## rhombohedral Rb3Lu2(AsO4)3 [R-3c, No. 167]
DFT (r2SCAN) results
static dielectric constant: 8

## α-boron trioxide [P3121, No. 152]
DFT (r2SCAN) results
static dielectric constant: 5
expt.: B2O3 (amorphous): static permittivity 3.2 (trace sodium oxide impurity)

## rhombohedral CaSnSe2 [R-3m, No. 166]
DFT (r2SCAN) results
static dielectric constant: 52

## hexagonal copper(I) selenocyanate (CuSeCN) [P63mc, No. 186]
DFT (r2SCAN) results
static dielectric constant: 5

## Na2O2 [P42/mnm]
r²SCAN+rVV10 results
static dielectric constant: 4

## β-hafnium oxide phosphate
DFT (r2SCAN) results
static dielectric constant: 10

## triclinic VReO6 [P1, No. 1]
DFT (r2SCAN) results
static dielectric constant: 46

## monoclinic HfZrSe3S3 [Pm, No. 6]
r²SCAN+rVV10 results
static dielectric constant: 13

## HfPtSn [F-43m]
DFT (r2SCAN) results
static dielectric constant: 19

## Rb7NbAs4 [Pmn21]
r²SCAN+rVV10 results
static dielectric constant: 11

## Na3TaSe4 [I-43m]
DFT (r2SCAN) results
static dielectric constant: 14

## monoclinic Sc(CN2)F [C2/c, No. 15]
hybrid DFT (HSE06) results
static dielectric constant: 9